Computed values

compound & case & functional & remark & gallium-71 quadrupolar coupling C_Q [MHz] \\
\hline
low-density amorphous InGaZnO₄ (5.53 g/cm³) & Ga atom (bonded to 4 O at 1.82 to 1.87 Å) (the 2nd highest in coupling of 3 such), defect-free quenched configuration #1 & r²SCAN with semicore states & such values missed their lab check; a learned potential made the glass & 14.3 \\